{"formula": "amorphous In₂O₃ (a-In₂O₃)", "case": "In atom (neighbours O at 2.16, 2.16, 2.17 and 2.17 Å; nearest metal In at 3.14 Å; 1.96 Å from the defect) with the most spin in its sphere at an O vacancy (charge +1; the missing O was bonded to 3 In; nearest metals In at 2.0 Å, In at 2.1 Å, In at 2.5 Å, In at 3.4 Å and In at 3.7 Å)", "xc": "r²SCAN", "remark": "not checked against measurements; a learned potential made the glass; this method's Ga and In couplings were 30 to 70% too small in two measured radicals; the isotropic part lacks core polarization; this form is never the stable one in HSE06", "isotropic hyperfine constant A_iso of ¹¹⁵In [MHz]": 1919, "¹¹⁵In hyperfine interaction along the principal axis of weakest coupling [MHz]": 1853, "principal value of A(¹¹⁵In) with the second-largest magnitude [MHz]": 1855, "¹¹⁵In hyperfine coupling tensor principal component (largest in magnitude) [MHz]": 2051}
{"formula": "the reaction N(CH3)2* + N2H4* → HN(CH3)2* + NH2NH* on Hf/N-terminated HfN(100)", "xc": "rev-vdW-DF2", "remark": "the program warned about an electronic state", "N-H bond length in the transition state (breaking bond) [angstrom]": 1.24, "d(N–H) at the transition state for the incipient bond [angstrom]": 1.40, "magnitude of the imaginary frequency at the transition state in the rigid-slab approximation [cm-1]": 829, "Bader charge on the adsorbate in the transition state (net) [e]": -0.77, "ΔZPE‡ (forward) [eV]": -0.09}